First-principles data

According to r2SCAN+rVV10, ordered Cd0.2Zn0.8Te in P3m1 has a 4d orbital population per Cd atom (occupied states) of 10, a mean energy of the filled cadmium 4d states measured from the valence band edge of -8.60 eV, a 3d orbital population per Zn atom (occupied states) of 10, a mean energy of the filled zinc 3d states measured from the valence band edge of -7.15 eV, a 5s orbital population per Te atom (occupied states) of 1.9 and a mean energy of the filled tellurium 5s states measured from the valence band edge of -11.35 eV. According to DFT-HSE06, BaMn2V2O8 in R-3 has a computed electronic band gap of 3.5 eV.